compound; space group; functional; result
Fr2AgNiF6; I4/mmm; r²SCAN+U; "nearest-neighbour bond length d(Ni–F) 1.93 Å; nearest-neighbour bond length d(Ag–F) 2.14 Å; nearest-neighbour bond length d(Fr–F) 3.02 Å"
TiNbMoPd; P4mm; r2SCAN meta-GGA; "nearest-neighbour bond length d(Nb–Mo) 2.72 Å; nearest-neighbour bond length d(Ti–Mo) 2.72 Å; nearest-neighbour bond length d(Ti–Pd) 2.77 Å"
Ag2PuCl6; P21/c; r²SCAN+rVV10; "nearest-neighbour bond length d(Pu–Cl) 2.62 Å; nearest-neighbour bond length d(Ag–Cl) 2.68 Å"
Pd6Ag3Ge; P21/m; r2SCAN meta-GGA; "nearest-neighbour bond length d(Pd–Ge) 2.44 Å; shortest Pd–Pd bond length 2.71 Å; nearest-neighbour bond length d(Pd–Ag) 2.75 Å"
Nb5Cu; P4/mmm; r2SCAN meta-GGA; "nearest-neighbour bond length d(Nb–Cu) 2.74 Å; shortest Nb–Nb bond length 2.81 Å"
C7H6AgI2NS; P21/c; r²SCAN+rVV10; "nearest-neighbour bond length d(N–H) 1.03 Å; nearest-neighbour bond length d(C–H) 1.08 Å; nearest-neighbour bond length d(C–N) 1.31 Å; shortest C–C bond length 1.38 Å; nearest-neighbour bond length d(C–S) 1.69 Å; nearest-neighbour bond length d(H–I) 2.57 Å"
Y5Ir2O12; C2/m; r2SCAN meta-GGA; "nearest-neighbour bond length d(Ir–O) 1.95 Å; nearest-neighbour bond length d(Y–O) 2.29 Å"
MnIr7; Fm-3m; r2SCAN meta-GGA; "shortest Ir–Ir bond length 2.71 Å; nearest-neighbour bond length d(Mn–Ir) 2.71 Å"
TlCaHgBr5; C2/c; r²SCAN+rVV10; "nearest-neighbour bond length d(Hg–Br) 2.64 Å; nearest-neighbour bond length d(Ca–Br) 2.79 Å; nearest-neighbour bond length d(Tl–Br) 3.20 Å"
rhombohedral cerium(III) oxyfluoride; -; r²SCAN+U; "nearest-neighbour bond length d(Ce–O) 2.39 Å; nearest-neighbour bond length d(Ce–F) 2.56 Å"
MnF3·3H2O; P21/c; r²SCAN+U+rVV10; "nearest-neighbour bond length d(O–H) 0.97 Å; nearest-neighbour bond length d(H–F) 1.61 Å; nearest-neighbour bond length d(Mn–F) 1.82 Å"
strontium monofluorophosphate (SrPO3F); P21/c; r2SCAN meta-GGA; "nearest-neighbour bond length d(P–O) 1.51 Å; nearest-neighbour bond length d(P–F) 1.61 Å; nearest-neighbour bond length d(Sr–O) 2.52 Å"
AgIBr5; P-1; r²SCAN+rVV10; "nearest-neighbour bond length d(Ag–Br) 2.53 Å; nearest-neighbour bond length d(I–Br) 2.59 Å"
Sc3HfCo8; R3m; r2SCAN meta-GGA; "shortest Co–Co bond length 2.43 Å; nearest-neighbour bond length d(Sc–Co) 2.83 Å; nearest-neighbour bond length d(Hf–Co) 2.84 Å"
TiTaV2Ge2; P4mm; r2SCAN meta-GGA; "shortest V–V bond length 2.53 Å; nearest-neighbour bond length d(V–Ge) 2.57 Å; nearest-neighbour bond length d(Ta–Ge) 2.63 Å; nearest-neighbour bond length d(Ti–Ge) 2.63 Å"
BaSr3Mo4O12; P4/nmm; r²SCAN+U; "nearest-neighbour bond length d(Mo–O) 1.89 Å; nearest-neighbour bond length d(Sr–O) 2.80 Å; nearest-neighbour bond length d(Ba–O) 2.88 Å"